Simulation summary

[HSEsol] MnCo2Sn in Fm-3m: D(E) averaged from about 0.2 eV below to about 0.2 eV above E_F = 0.634 states/eV per atom, DOS spin polarization near E_F = -56.59 %, largest on-site spin moment = 3.866 μB [observed: ordered moment 3.6 μB (L2_1, for Mn)]
[HSE06] tetragonal Mo2RuNi in #123: D(E) averaged from about 0.2 eV below to about 0.2 eV above E_F = 0.455 states/eV per atom, average band velocity magnitude at E_F = 6.897 10⁵ m/s
[r2SCAN] monoclinic ordered Sn0.4Ge0.6 in #12: D(E) averaged from about 0.2 eV below to about 0.2 eV above E_F = 0.019 states/eV per atom
[HISS] orthorhombic Eu2Ag2Al in #71: D(E) averaged from about 0.2 eV below to about 0.2 eV above E_F = 0.443 states/eV per atom, DOS spin polarization near E_F = -9.32 %, largest on-site spin moment = 7.028 μB
[PBEsol] cubic K2HfNbO6 in #225: D(E) averaged from about 0.2 eV below to about 0.2 eV above E_F = 0.504 states/eV per atom, G_Hill = 97.41 GPa, E_VRH = 245.3 GPa, elastic stiffness coefficient c11 = 376.3 GPa, elastic stiffness coefficient c12 = 66.40 GPa, elastic stiffness coefficient c44 = 70.74 GPa
[PBEsol] orthorhombic TiIrCu in #63, cell parameters taken from ZrIrCu: D(E) averaged from about 0.2 eV below to about 0.2 eV above E_F = 0.778 states/eV per atom
[TM] triclinic WRu2 in #2: D(E) averaged from about 0.2 eV below to about 0.2 eV above E_F = 0.747 states/eV per atom
[vdW-DF3-opt1] L12 NbAl3: D(E) averaged from about 0.2 eV below to about 0.2 eV above E_F = 0.558 states/eV per atom, average band velocity magnitude at E_F = 5.263 10⁵ m/s
[AM05] orthorhombic SrAg2PbGe in #44: D(E) averaged from about 0.2 eV below to about 0.2 eV above E_F = 0.323 states/eV per atom
[vdW-DF-cx] hexagonal Zr5CN4 in #187: D(E) averaged from about 0.2 eV below to about 0.2 eV above E_F = 0.642 states/eV per atom
[PBEsol] TaNbZnNi in P4mm: D(E) averaged from about 0.2 eV below to about 0.2 eV above E_F = 0.849 states/eV per atom, average band velocity magnitude at E_F = 3.352 10⁵ m/s, G_Hill = 43.12 GPa, E_VRH = 119.9 GPa, elastic stiffness coefficient c11 = 233.4 GPa, elastic stiffness coefficient c12 = 161.2 GPa
[LDA] tetragonal AgGa2Ge in #123, cell parameters taken from MgGa2Ge: D(E) averaged from about 0.2 eV below to about 0.2 eV above E_F = 0.366 states/eV per atom
[r2SCAN] cubic ZrCuAuZn in #216: D(E) averaged from about 0.2 eV below to about 0.2 eV above E_F = 0.349 states/eV per atom, average band velocity magnitude at E_F = 5.556 10⁵ m/s, direction-averaged ω_p = 4.248 eV, directionally averaged resistivity–mean free path product = 16.34 10⁻¹⁶ Ω m²
[LDA] rhombohedral Mg2Pd3Sn2 in #160: D(E) averaged from about 0.2 eV below to about 0.2 eV above E_F = 0.374 states/eV per atom
[LDA] hexagonal ZrAuCd4 in #191: D(E) averaged from about 0.2 eV below to about 0.2 eV above E_F = 0.502 states/eV per atom
[PBEsol] MoRuAg in I4mm: D(E) averaged from about 0.2 eV below to about 0.2 eV above E_F = 0.757 states/eV per atom, average band velocity magnitude at E_F = 4.209 10⁵ m/s
[LDA] WPt2Al in P4/mmm, on the lattice of WRh2Al: D(E) averaged from about 0.2 eV below to about 0.2 eV above E_F = 0.676 states/eV per atom, average band velocity magnitude at E_F = 4.107 10⁵ m/s
[HSE06] rhombohedral Sn2AsI in #166: D(E) averaged from about 0.2 eV below to about 0.2 eV above E_F = 0.070 states/eV per atom
[r2SCAN] rock-salt InAs in Fm-3m, -1% biaxial strain in the (001) plane: D(E) averaged from about 0.2 eV below to about 0.2 eV above E_F = 0.530 states/eV per atom, average band velocity magnitude at E_F = 8.004 10⁵ m/s, ΔE vs. the undeformed cell = 2.576 meV/atom, mean in-plane normal stress in the tension-positive convention = -1.892 GPa
[LDA] 1T-NbSe2 in P-3m1, at 8 GPa: D(E) averaged from about 0.2 eV below to about 0.2 eV above E_F = 0.479 states/eV per atom, average band velocity magnitude at E_F = 5.927 10⁵ m/s
[r2SCAN] cubic Hf3RuCN3 in #221: D(E) averaged from about 0.2 eV below to about 0.2 eV above E_F = 0.226 states/eV per atom
[HSE06] orthorhombic BaSrCuAs2 in #36, +3% shear deformation between [001] and [010] (remark: doubtful: this method may have relaxed the cell to another structure than the given one): D(E) averaged from about 0.2 eV below to about 0.2 eV above E_F = 0.509 states/eV per atom, ΔE vs. the undeformed cell = 1.338 meV/atom, stress in shear = 0.484 GPa
[r2SCAN] AgBS2 in C2/m: D(E) averaged from about 0.2 eV below to about 0.2 eV above E_F = 0.328 states/eV per atom
[r2SCAN] tetragonal LaRhSi in #129, cell parameters taken from CaRhSi: D(E) averaged from about 0.2 eV below to about 0.2 eV above E_F = 0.674 states/eV per atom
[N12-SX] AsTe3 in P4/mmm: D(E) averaged from about 0.2 eV below to about 0.2 eV above E_F = 0.440 states/eV per atom, average band velocity magnitude at E_F = 15.01 10⁵ m/s
[r2SCAN] tetragonal VMnAl in #107: D(E) averaged from about 0.2 eV below to about 0.2 eV above E_F = 0.883 states/eV per atom, average band velocity magnitude at E_F = 2.514 10⁵ m/s
[PBEsol] tetragonal Zr2TiNi in #99: D(E) averaged from about 0.2 eV below to about 0.2 eV above E_F = 0.980 states/eV per atom, average band velocity magnitude at E_F = 2.518 10⁵ m/s, G_Hill = 42.21 GPa, E_VRH = 113.7 GPa, elastic stiffness coefficient c11 = 195.8 GPa, elastic stiffness coefficient c12 = 76.88 GPa
[r2SCAN] trigonal ordered In0.5Ga0.5Sb0.75As0.25 in #156, (0001)-plane biaxial strain: +3%, cell clamped out of plane: D(E) averaged from about 0.2 eV below to about 0.2 eV above E_F = 0.066 states/eV per atom, ΔE vs. the undeformed cell = 18.60 meV/atom, mean in-plane normal stress in the tension-positive convention = 3.038 GPa
[PBEsol] rhombohedral Hf2In2N in #166: D(E) averaged from about 0.2 eV below to about 0.2 eV above E_F = 0.381 states/eV per atom, G_Hill = 63.62 GPa, E_VRH = 162.2 GPa, elastic stiffness coefficient c11 = 223.3 GPa, elastic stiffness coefficient c12 = 53.14 GPa, elastic stiffness coefficient c13 = 75.35 GPa
[optB86b-vdW] Ta4W in R-3m: D(E) averaged from about 0.2 eV below to about 0.2 eV above E_F = 1.060 states/eV per atom
[WC] orthorhombic Cr2Ir in #63: D(E) averaged from about 0.2 eV below to about 0.2 eV above E_F = 1.188 states/eV per atom
[r2SCAN+SOC] hexagonal SrAg5 in #191: D(E) averaged from about 0.2 eV below to about 0.2 eV above E_F = 0.368 states/eV per atom